Computed values

crystal	space group	functional	E_f [eV atom⁻¹]
β-FeTiH	#51	DFT (r2SCAN)	-0.26